DFT results

Task: estimate the r2SCAN result for CaMg5Ga2 in Immm.
Answer: interband contribution to ε2 at 0.5 eV 37, interband contribution to ε2 at 0.75 eV 27, interband contribution to ε2 at 1 eV 24, interband contribution to ε2 at 1.25 eV 24, interband contribution to ε2 at 1.5 eV 33 and interband contribution to ε2 at 2 eV 27

Q: What does r2SCAN give for BiIr4S8 in C2/m, #12?
A: The interband contribution to ε2 at 3 eV is 18 and the interband contribution to ε2 at 5 eV is 9.5.

Task: estimate the r2SCAN result for YAsS in P4/nmm.
Answer: interband contribution to ε2 at 3 eV 6.2 and interband contribution to ε2 at 5 eV 8.3

Task: estimate the r2SCAN result for Sc8Si3Te4S in R-3m, #166.
Answer: interband contribution to ε2 at 0.5 eV 2.8, interband contribution to ε2 at 0.75 eV 4.2, interband contribution to ε2 at 1 eV 8.5, interband contribution to ε2 at 1.25 eV 12, interband contribution to ε2 at 1.5 eV 14 and interband contribution to ε2 at 2 eV 13

Task: estimate the r2SCAN result for LaIr2Zn5 in Immm, #71.
Answer: interband contribution to ε2 at 0.5 eV 88, interband contribution to ε2 at 0.75 eV 65, interband contribution to ε2 at 1 eV 50, interband contribution to ε2 at 1.25 eV 34, interband contribution to ε2 at 1.5 eV 28 and interband contribution to ε2 at 2 eV 16

Task: estimate the r2SCAN result for Y2RuIn3 in P6_3/mmc, #194.
Answer: interband contribution to ε2 at 3 eV 16 and interband contribution to ε2 at 5 eV 9.6

Task: estimate the r²SCAN+rVV10 result for Cs2Lu2Sb2S in I4/mmm, #139.
Answer: interband contribution to ε2 at 3 eV 8.3 and interband contribution to ε2 at 5 eV 6.7

Q: What does r2SCAN give for Y3HgCd3Ga2 in P-62m, #189?
A: The interband contribution to ε2 at 0.5 eV is 38, the interband contribution to ε2 at 0.75 eV is 30, the interband contribution to ε2 at 1 eV is 23, the interband contribution to ε2 at 1.25 eV is 24, the interband contribution to ε2 at 1.5 eV is 24 and the interband contribution to ε2 at 2 eV is 25.

Task: estimate the r2SCAN result for Ca6Pd5In in Immm, #71.
Answer: interband contribution to ε2 at 0.5 eV 62, interband contribution to ε2 at 0.75 eV 54, interband contribution to ε2 at 1 eV 38, interband contribution to ε2 at 1.25 eV 24, interband contribution to ε2 at 1.5 eV 16 and interband contribution to ε2 at 2 eV 7.4

Task: estimate the r2SCAN result for Hf4As3P in P-3m1, #164.
Answer: interband contribution to ε2 at 3 eV 9.3 and interband contribution to ε2 at 5 eV 11

Q: What does r2SCAN give for Pd3AuGa2 in Ibam, #72?
A: The interband contribution to ε2 at 3 eV is 12 and the interband contribution to ε2 at 5 eV is 6.5.

Task: estimate the r2SCAN result for ZrNbAg in P4/nmm, #129.
Answer: interband contribution to ε2 at 3 eV 17 and interband contribution to ε2 at 5 eV 12

Task: estimate the r²SCAN+rVV10 result for SrLa2P in R3m, #160.
Answer: interband contribution to ε2 at 3 eV 5.9 and interband contribution to ε2 at 5 eV 4.9

Task: estimate the r2SCAN result for LaFe2Al2B in P4/mmm, #123.
Answer: interband contribution to ε2 at 3 eV 11 and interband contribution to ε2 at 5 eV 8.6

Task: estimate the r2SCAN result for V4SiC2P in P-6m2, #187.
Answer: interband contribution to ε2 at 3 eV 13 and interband contribution to ε2 at 5 eV 13

Q: What does r2SCAN give for BaLa5 in P4/mmm?
A: The interband contribution to ε2 at 3 eV is 7.0 and the interband contribution to ε2 at 5 eV is 2.3.